Calculated properties

We ran r²SCAN on a thin (100)-oriented layer of Ta₄Cr (film thickness ~7 Å, {210}-oriented with respect to the parent cubic axes, Nb in place of the outermost Ta) and found that its density of states within about 0.2 eV of the Fermi level is 1.146 states/eV per atom. When a neutral O interstitial (Oᵢ) in triclinic MnVP₂O₈F₂ [P1̄, #2] (supercell size: 28 atoms, reference: pure elements) is calculated with r²SCAN, the formation energy is 2.1 eV. When Zn substituting for Si in SiO2 [P6322] (1 in 12) is calculated with r2SCAN+D3(BJ)-ATM, the substitution energy is 9.8 eV. When Se replacing Sb (SeSb) in tetragonal LiMnSb [P4/nmm, #129] (substituted fraction x = 1/8) is calculated with r²SCAN, the lattice constant a is 4.478 Å, the lattice constant c is 6.568 Å, the mean distance from the doped site to its 8 nearest neighbours is 2.750 Å and the change in volume per atom is -2.630 %. We ran r²SCAN on the (110) surface of SnSi3C2Ge2 [Fmm2] (7.4 Å film) and found that its work function is 4.6 eV. We ran PBEsol on a neutral Sc antisite on the Au site (ScAu) (site 1 of 2) in tetragonal Sc₅Au₄In [P4/mmm, #123] (40-atom supercell) and found that its density of states within about 0.4 eV of the Fermi level is 0.940 states/eV per atom. When Zr replacing Hf (ZrHf) in orthorhombic ordered HfTa₀.₅Nb₀.₅Ge [Immm, #71] (substituted fraction x = 1/10) is calculated with LDA (remark: doubtful: it includes the strain energy of another functional's geometry), the substitution energy is -0.3 eV. When a two-dimensional structure of monoclinic ordered Hf₀.₅Zr₀.₅TaSe₄ [C2/m, #12] (1-layer) is calculated with r2SCAN+D3(BJ), the formation energy is -1.1 eV/atom.